Calculated properties

We ran r2SCAN meta-GGA on intermetallic Mg2WCu3 (P4/mmm, #123) (in the unit cell of Mg2WRh3) and found that its mean distance to the nearest neighbour is 2.674 Å and its mean distance from the Cu site to its 12 nearest neighbours is 2.768 Å.

We ran r2SCAN meta-GGA on CrNi3Zn2 (P4/mmm) (on the lattice of MoNi3Zn2) and found that its mean distance to the nearest neighbour is 2.516 Å and its mean distance from the Cr site to its 12 nearest neighbours is 2.548 Å.

When B19 MoPt (biaxially strained by -2.4% in the (010) plane, cell otherwise fixed) is calculated with r2SCAN meta-GGA, the mean distance to the nearest neighbour is 2.698 Å, the shortest distance from Pt to its first shell of neighbours is 2.702 Å and the longest distance from Pt to its first shell of neighbours is 2.782 Å.

When HfNb3CN3 (P3m1) (on the lattice of HfZr3CN3) is calculated with r2SCAN meta-GGA, the mean distance to the nearest neighbour is 2.277 Å and the mean distance from the Nb site to its 6 nearest neighbours is 2.305 Å.

We ran r2SCAN meta-GGA on zinc zirconate (R-3, #148) (in the unit cell of ZnTiO3) and found that its mean distance to the nearest neighbour is 1.956 Å and its mean distance from the Zr site to its 6 nearest neighbours is 2.060 Å.

When intermetallic Sr2MgCu (P4mm, #99) (in the unit cell of Sr2MgAg) is calculated with r2SCAN meta-GGA, the mean distance to the nearest neighbour is 3.129 Å and the mean distance from the Cu site to its 4 nearest neighbours is 2.910 Å.

When ZnCdAt4 (P2221) (+5.4% shear strain between [010] and [001]) is calculated with HSE06 hybrid DFT, the mean distance to the nearest neighbour is 2.786 Å, the shortest distance from Cd to its first shell of neighbours is 2.894 Å and the longest distance from Cd to its first shell of neighbours is 2.908 Å.

When intermetallic CuCd (Pnma, #62) (in the unit cell of PdCd) is calculated with r2SCAN meta-GGA, the mean distance to the nearest neighbour is 2.729 Å and the mean distance from the Cu site to its 12 nearest neighbours is 2.880 Å.

When hafnium tungstate (P-3m1, #164) (biaxially strained by +1.6% in the (0001) plane, cell otherwise fixed) is calculated with HSE06+D3, the mean distance to the nearest neighbour is 1.794 Å, the shortest distance from W to its first shell of neighbours is 1.716 Å and the longest distance from W to its first shell of neighbours is 1.801 Å.

We ran HSE06 hybrid DFT on Ga2Al4PNAs4 (Cm, #8) (+4.5% [001]/[010] shear strain) and found that its mean distance to the nearest neighbour is 2.206 Å, its shortest distance from Al to its first shell of neighbours is 1.919 Å and its longest distance from Al to its first shell of neighbours is 2.433 Å.

When half-Heusler NbIrSn (biaxially strained by +1.6% in the (001) plane, cell otherwise fixed) is calculated with r2SCAN meta-GGA, the mean distance to the nearest neighbour is 2.715 Å, the shortest distance from Nb to its first shell of neighbours is 2.715 Å and the longest distance from Nb to its first shell of neighbours is 2.715 Å.

We ran r2SCAN meta-GGA on AgGaGeSe4 (I-4, #82) (+2.4% uniaxial deformation along [100], cell otherwise fixed) and found that its mean distance to the nearest neighbour is 2.434 Å, its shortest distance from Ag to its first shell of neighbours is 2.671 Å and its longest distance from Ag to its first shell of neighbours is 2.672 Å.

We ran r2SCAN meta-GGA on CuHg2GaSe4 (I-4) (+1.5% shear strain between [110] and [001]) and found that its mean distance to the nearest neighbour is 2.477 Å, its shortest distance from Ga to its first shell of neighbours is 2.430 Å and its longest distance from Ga to its first shell of neighbours is 2.438 Å.

When silica (Ama2, #40) is calculated with HSE06 hybrid DFT (remark: doubtful: two programs disagree under PBEsol), the mean distance to the nearest neighbour is 1.609 Å.

We ran DFT (PBEsol) on intermetallic PtCo2Pd (P4mm, #99) (in the unit cell of FeCo2Pd) and found that its mean distance to the nearest neighbour is 2.448 Å and its mean distance from the Pt site to its 12 nearest neighbours is 2.626 Å.

We ran r2SCAN meta-GGA on A15 iron (biaxially strained by +2.4% in the (001) plane, cell otherwise fixed) and found that its mean distance to the nearest neighbour is 2.386 Å, its shortest distance from Fe to its first shell of neighbours is 2.289 Å and its longest distance from Fe to its first shell of neighbours is 2.860 Å.